At the AM05 level, TiNbMoCu [F-43m] (-1% biaxial strain in the (001) plane) shows a DOS within ~0.2 eV of EF of 0.989 states/eV per atom, a Fermi-surface average of vF of 3.380 10⁵ m/s, a strain-induced change in total energy of 1.410 meV atom⁻¹ and an average of the two in-plane principal stresses (tension taken as positive) of -1.438 GPa. At the PBEsol level, Ni5Al3 [Im-3m] shows a DOS within ~0.2 eV of EF of 0.586 states/eV per atom. According to PBEsol+SOC, Fe2GaC [C2/m] (remark: not the ground state) has a DOS within ~0.2 eV of EF of 0.656 states/eV per atom, a highest spin magnetic moment among all atomic sites of 1.085 Bohr magnetons and a largest absolute orbital contribution to an atom's magnetic moment of 0.015 Bohr magnetons. According to r²SCAN, NbRuNiAl [I-4m2] (at 6 GPa) has a DOS within ~0.2 eV of EF of 0.570 states/eV per atom and a Fermi-surface average of vF of 2.485 10⁵ m/s. At the WC level, monoclinic Ir2TaTi [Pm, #6] shows a DOS within ~0.2 eV of EF of 0.698 states/eV per atom and a Fermi-surface average of vF of 3.498 10⁵ m/s. At the WC level, tetragonal PtMoZrHf [P4mm, #99] shows a DOS within ~0.2 eV of EF of 0.688 states/eV per atom and a Fermi-surface average of vF of 3.840 10⁵ m/s. According to BLYP, rhombohedral Al4CoRu2 [R-3m, #166] (-1% strain applied along the [11-20] axis) has a DOS within ~0.2 eV of EF of 0.499 states/eV per atom. At the r²SCAN level, monoclinic Cu2Pd [C2/m, #12] shows a DOS within ~0.2 eV of EF of 0.310 states/eV per atom. At the optB86b-vdW level, tetragonal AgCaAs [I4/mmm, #139] shows a DOS within ~0.2 eV of EF of 0.460 states/eV per atom. According to HSEsol, AgAl5 [Pmmm] has a DOS within ~0.2 eV of EF of 0.276 states/eV per atom. According to MS2, trigonal NiPSe [P3m1, #156] has a DOS within ~0.2 eV of EF of 0.352 states/eV per atom and a Fermi-surface average of vF of 6.972 10⁵ m/s. According to WC, HgGeSb2 [R-3m] has a DOS within ~0.2 eV of EF of 0.521 states/eV per atom and a Fermi-surface average of vF of 9.743 10⁵ m/s. At the optB86b-vdW level, MgY3N [Pm-3m] (remark: doubtful: the average over energy may be far from the value at the Fermi level itself, and can even change the other way) shows a DOS within ~0.2 eV of EF of 1.046 states/eV per atom. According to r2SCAN+rVV10, tetragonal RhLaBN [P4/nmm, #129] has a DOS within ~0.2 eV of EF of 0.202 states/eV per atom. At the r²SCAN level, orthorhombic ordered MoSi0.5Ge0.5 [Amm2, #38] shows a DOS within ~0.2 eV of EF of 0.515 states/eV per atom, an unscreened plasma energy averaged over polarisation directions of 3.569 eV and a bulk resistivity × MFP, directional mean of 16.28 10⁻¹⁶ Ω m². According to mBEEF, WPdNi4 [F-43m] has a DOS within ~0.2 eV of EF of 0.787 states/eV per atom.